Calculated properties

Ag-Zn-Al compound Ag4ZnAl7 (P-3m1)
functional: r2SCAN
unscreened plasma frequency: 6.43 eV
rms band velocity at the Fermi level: 9.96 ×10⁵ m/s
bulk resistivity × electron mean free path: 12.8 ×10⁻¹⁶ Ω m²
lowest plasma frequency ω_p: 4.62 eV
ω_p,max: 7.16 eV
ρλ product along the best axis: 10.7 ×10⁻¹⁶ Ω m²